Computed values

gaseous Zr(NMe2)4(AsH3) by PBE0-D3(BJ) -> permanent electric dipole moment 0.17 D, E(HOMO) -5.74 eV, calculated HOMO–LUMO gap 5.34 eV, ZPE 912.7 kJ/mol, molar entropy under standard conditions of pressure, 298 K 722 J/(mol K), strongest IR band position (harmonic) 984 cm⁻¹
adsorbed MoO₂Br₂ + adsorbed H → adsorbed MoO₂Br + adsorbed HBr on Si-terminated Mo₃Si(110) by optB88-vdW//rev-vdW-DF2 (remark: the same calculation in rev-vdW-DF2 missed its lab check; only an estimate, as no saddle converged) -> Ea relative to separately adsorbed reactants 1.60 eV
bare α-Al2O3(0001), surface Al atom (bonded to H and 3 O; 0.5 Å above the adsorbate-free surface's top heavy atom) beside reacted Si2H6 (split into H5Si2 (on O) and H (on Al)), coverage 0.73 per nm² by r²SCAN ΔSCF on r²SCAN+rVV10 geometries (remark: its lab check passed, but had no case like this; its calibration, in a metal, may not carry over; other products may be lower) -> Al 2p3/2 core ionization energy (relative to the vacuum level of the surface with no adsorbate, calibrated using one experimental peak) 78.47 eV
the gas-phase dissociative ionization e⁻ + Ti(NH2)4 → Ti(NH2)3 + NH2⁺ + 2 e⁻ by B2GP-PLYP-D3(BJ)//ωB97X-D3(BJ) (remark: not checked against measurements) -> 0 K thermochemical limit for the reaction 14.81 eV
reaction Ti(CH3CH(CH2)CH3)F3* → Ti(CH3C(CH2)CH3)F3* + H* on Al-terminated γ-TiAl(110) by harmonic transition-state theory on RPBE//rev-vdW-DF2 (remark: the barrier may be too low, as DFT didn't follow the whole path) -> log10 kf(200 °C) in s⁻¹ 7.8, log10 kf(300 °C) in s⁻¹ 8.7, log10 kf(400 °C) in s⁻¹ 9.4, log10 of the reverse reaction rate per site in s⁻¹ at unit coverages and 300 °C 10.2
gas-phase dissociative electron attachment e⁻ + SnMe4 → SnMe3⁻ + CH3 by r²SCAN-D4//ωB97X-D3(BJ) (remark: not checked against measurements) -> 0 K thermochemical limit for the reaction 1.19 eV
amorphous SiO2 with 4.1 OH per nm², reaction [C4H10O3P]* + Ru(chd)(CO)3 → [C4H10O3P]Ru(chd)(CO)2* + CO (Ru(chd)(CO)3 = tricarbonyl(1,3-cyclohexadiene)ruthenium) at a full inhibitor layer of butylphosphonic acid (bound by BuPO3H2 + OH* → PC4H10O3* + H2O; 3.4 per nm²), less one molecule per cell,, 1.45 nm² cell, gas at 10 Pa by transition-state theory on r²SCAN+rVV10 (remark: not checked against measurements; one patch of a glass that a learned potential made; the slab has a lower form; with estimated vibrations) -> Ea for desorption of the gaseous product (Arrhenius, 250 °C) 0.17 eV, log10(A_des / s⁻¹) for the gaseous product at 250 °C 13.5, log10 k in s⁻¹ for the product desorption step at 250 °C 11.8
OH-terminated amorphous HfO₂ (6.7 OH nm⁻²), reaction benzotriazole → C6H4N3* + H* (by N-H scission), 1.19 nm² cell by optB88-vdW//r²SCAN+rVV10 (remark: not checked against measurements; one patch of a glass that a learned potential made) -> reaction energy to the adsorbed products, relative to the separated reactants -1.50 eV
SiH2(NMe2)2 adsorbed on bare anatase TiO2(101), coverage 0.86 per nm², intact by rev-vdW-DF2//r²SCAN+rVV10 (remark: not checked against measurements; partly dissociated, with a bond stretched by over 18%) -> E_ads (negative for stable adsorption) -1.30 eV
bare Ru(0001) as against amorphous Ta₂O₅ with 4.7 × 10¹⁴ OH/cm², initial uptake of tricarbonyl(1,3-cyclohexadiene)ruthenium with no inhibitor, precursor at 10 Pa by transition-state theory on optB88-vdW//r²SCAN+rVV10 (no better than guessing on published processes) (remark: r2SCAN+rVV10 missed its lab check on sticking probabilities; first steps on ideal surfaces, not a film's selectivity; one patch of a glass that a learned potential made; the slab has a lower form; this approach missed its lab check on selectivity; uptake on Ru(0001) may be too high; uptake on Ta2O5 may be too low) -> log10 of the ratio of the uptake rate on Ru(0001) to that on Ta₂O₅ at 150 °C 9.7, log10 of the ratio of the uptake rate on Ru(0001) to that on Ta₂O₅ at 250 °C 9.0, log10 of the ratio of the uptake rate on Ru(0001) to that on Ta₂O₅ at 350 °C 8.4
non-crystalline InGaZnO₄ formed by cooling at 3 kelvin per picosecond, O atom (bonded to 2 In and 1 Ga at 1.85 to 2.14 Å), defect-free, quenched sample 5 by HSE06 on r²SCAN geometries (remark: such values missed their lab check; a learned potential made the glass; the sign means little, as η is near 1) -> C_Q(¹⁷O) 5.59 MHz
CoSi2 (Fm-3m), free-standing 0.75 nm thick (110) film, 4 atomic layers, with 5 Cl atoms/nm² adsorbed in an ordered layer on the top face by r2SCAN -> separation of atomic planes 1 and 2 from the top after relaxation 1.799 Å, separation of atomic planes 2 and 3 from the top after relaxation 1.903 Å, separation of atomic planes 3 and 4 from the top after relaxation 1.841 Å
COS adsorbed on the Ir(111)(2×2)-O surface with O in fcc hollows at 1/4 ML, coverage 0.98 per nm², reacted: split into CO (on Ir) and S (on Ir), 1 S-C bond opened by vdW-DF2 (remark: not checked against measurements; other products may be lower) -> reactive chemisorption energy, gas-phase reference (negative = exothermic) -2.08 eV
CH3CCH adsorbed on Si-terminated TaSi2(10-12) by rev-vdW-DF2 -> shortest interfacial C–Si bond, adsorbate C to surface Si 1.86 Å, shortest interfacial C–Ta bond, adsorbate C to surface Ta 2.45 Å, internal C-H bond length of the adsorbate 1.10 Å, maximum C–C bond distance in the adsorbate 1.51 Å
SnO₂ (P42/mnm) doped on the Sn site at an atomic ratio Mo/(Mo+Sn) of 6.25% (1.7×10²¹ cm⁻³), periodic array of neutral dopants, at the undoped r2SCAN lattice, no spin-orbit coupling by HSE06 on r²SCAN geometries (remark: not checked against measurements) -> doping-induced valence band edge shift (aligned at the host cores) 0.016 eV, unfolded weight at the valence band edge Ev 100 %, Mo contribution to the valence band maximum 0.0 %, valence band edge spin splitting (minority minus majority) 0.012 eV, conduction-band shift ΔEc relative to the undoped crystal, aligned at the host cores 0.230 eV, Bloch spectral weight of the CB edge 94 %
CH3CH(CH)OH adsorbed on Rh(111) by rev-vdW-DF2 (remark: some starts fell apart, so it may be short-lived) -> total net Bader charge summed over the adsorbate atoms -0.18 e, ΔΦ upon adsorption (1 adsorbate per 1.01 nm²) -0.79 eV, largest harmonic frequency of the adsorbed species 3474 cm⁻¹
free pair of neutral lithium and yttrium atoms, lowest electronic state found, relative to the separate atoms by scalar-relativistic Hartree-Fock (remark: not checked against measurements) -> interaction energy ΔE_int at 1.4 Å 7.837 eV, interaction energy ΔE_int at 1.5 Å 5.619 eV, interaction energy ΔE_int at 1.6 Å 4.113 eV, interaction energy ΔE_int at 1.8 Å 2.291 eV, interaction energy ΔE_int at 2 Å 1.244 eV, interaction energy ΔE_int at 2.2 Å 0.588 eV
H_i near the SiO₂/GaN interface, both polar faces of GaN, 4.8 Å into the GaN from interface 2, the N face, (000-1), of GaN against SiO2, bonded to 1 N at charge +1, bonded to 3 Ga at charge -1 by HISS (remark: one site in one model; one charge is only metastable; the same calculation in HSE06 missed its lab check) -> +1/0 trap level above the GaN valence band edge 4.29 eV
reaction Ru(C6H6)(chd)* → Ru(cyclo[CCHCHCHCHCH])(chd)* + H* on Ru(0001) precovered with 3.8 NH per nm², 1.59 nm² cell, chd: 1,3-cyclohexadiene by rev-vdW-DF2 (remark: this method missed its lab check on clean surfaces' barriers) -> transition-state energy relative to the adsorbed reactant 0.78 eV, TS energy shift, covered minus clean surface, gas-referenced 0.71 eV
pristine Mo(110), ordered monolayer of the thiol C12H23F3S (R-SH → RS* + ½ H2, R = 12,12,12-trifluorododecyl), 4.77 molecules per nm², 1 per cell by rev-vdW-DF2 -> number of gauche dihedrals in the tail chains 0 per cell, mean molecule–substrate bond count 4 per molecule, bond length ⟨r(S_mol–Mo_surf)⟩ 2.59 Å
interstitial O in amorphous In-Zn oxide (In:Zn = 1:3), at a site where it rests at charge 0 as a peroxide ion, with O bonded to Zn at 1.94 Å, Zn at 2.08 Å, Zn at 2.15 Å, and O bonded to Zn at 1.99 Å, Zn at 2.14 Å, Zn at 2.29 Å by HISS (remark: a learned potential made the glass; not checked against measurements, and a related check on crystals missed; a single hole may be bound too weakly; one site in one model; includes a lasting rearrangement of the glass; a lower form of another sort isn't counted) -> correlation energy U -1.85 eV
aqueous cleavage of the Si-B bond of SiH2(OH)-BH3⁻ (a cluster model of boron-doped silicon) by water, 3 further explicit waters, in pure water, an alternative to the lowest path found, direct path with no adduct by DLPNO-CCSD(T)/CBS//B3LYP-D4 plus ωB97M-V/SMD solvation (remark: this method missed its lab check) -> Gibbs free energy barrier at 25 °C (largest rise from the reactants or any preceding minimum) 151.5 kJ/mol
O-deficient monoclinic HfO₂ (P21/c) with 3.12% of O sites vacant and uncompensated, clamped to the polar phase's (111) plane at +2% biaxial strain, in its own lowest orientation, Hf32O62 cell by r²SCAN+rVV10 -> mass per unit volume 10.540 g/cm^3, effective polar phonon frequency 344 cm⁻¹
ZnO (bulk) (P63mc), etch reaction ZnO(s) + 2 H(Me2amd)(g) → Zn(Me2amd)2(g) + H2O(g) (Me2amd = N,N'-dimethylacetamidinate) by RPBE//r²SCAN+rVV10 (remark: only r2SCAN+rVV10 has a lab check's verdict) -> overall ΔE per removed atom 0.70 eV